First-principles data

SrAc2H8 (Immm, #71) | DFT (r2SCAN) | electron density of states mass 1.4 m_e | effective density of conduction states at 300 K 4.1e+19 per cm³ | distance to the next conduction band 2.06 eV | hole mass 0.60 m_e | hole density of states mass 1.1 m_e | effective density of valence states at 300 K 2.8e+19 per cm³
Tl3SmY2Se6 (C2/m, #12) | r²SCAN+rVV10 | distance to the next valence band 1.03 eV
Ti8Ta2Nb (C2/m, #12) | DFT (r2SCAN) | magnetic moment 0.14 μB per atom
SrAu3Al4 (P4/mmm, #123) | DFT (r2SCAN) | elastic constant (C11) 147 GPa | elastic constant (C12) 45.6 GPa | elastic constant (C13) 73.7 GPa | elastic constant (C33) 132 GPa | elastic constant (C44) 41.5 GPa | elastic constant (C66) 28.1 GPa
NaInSi2O6 clinopyroxene | r²SCAN + spin-orbit coupling | r2SCAN gap with the coupling 4.49 eV
CaAu3 (Pmmn, #59) | DFT (r2SCAN) | plasma frequency 5.99 eV | rms Fermi velocity 9.33 ×10⁵ m/s | resistivity times mean free path 13.7 ×10⁻¹⁶ Ω m² | lowest plasma frequency 5.73 eV | highest plasma frequency 6.18 eV | resistivity times mean free path along best axis 13.1 ×10⁻¹⁶ Ω m²
Y3Ni2 (R-3, #148) | DFT (r2SCAN) | width of hyperbolic range 0.00 eV | mean interband ε2 from 800 to 2500 nm 41
TlCu2BrCl2 (P2_1/m, #11) | r²SCAN+rVV10 | electron density of states mass 0.61 m_e | effective density of conduction states at 300 K 1.2e+19 per cm³ | distance to the next conduction band 1.20 eV | hole mass 6.1 m_e | hole density of states mass 7.5 m_e | effective density of valence states at 300 K 5.2e+20 per cm³
RbInSnBr6 (P312, #149) | r²SCAN+rVV10 | electron density of states mass 0.82 m_e | effective density of conduction states at 300 K 1.9e+19 per cm³ | distance to the next conduction band 1.31 eV | hole mass 6.6 m_e | hole density of states mass 7.5 m_e | effective density of valence states at 300 K 5.2e+20 per cm³
Ba2HgAsP (Cmc2_1, #36) | r²SCAN+rVV10 | field gradient Vzz (As) -17.9 ×10²¹ V/m² | field gradient's asymmetry (As) 0.99 | quadrupole coupling size (As) 135 MHz | highest NQR line (As) 77.4 MHz | field gradient Vzz (P) -7.74 ×10²¹ V/m² | field gradient's asymmetry (P) 0.71
FrWCl6 (C2/c, #15) | hybrid DFT (HSE06) | sizes of the largest moments within atomic spheres (W) 0.60 μB
Ni9Ga2Sn (P4/mmm, #123) | DFT (r2SCAN) | mean Bader basin volume (Ni) 11.4 Å³ | mean Bader basin volume (Ga) 11.1 Å³ | mean Bader basin volume (Sn) 14.5 Å³